Simulation summary

When atomic O adsorbed on hydroxylated wurtzite ZnO(10-10), with 3.0 terminal OH, 3.0 bridging OH and 3.0 H2O per nm² (surface coverage 0.75 /nm²) is calculated with r2SCAN+rVV10 (remark: at best metastable, as a reacted form is lower in r2SCAN+rVV10; a bond of the surface opens), the shortest O(adsorbate)-Zn(surface) bond length is 2.03 angstrom and the minimum O_ads–O_surf bond length is 1.48 angstrom.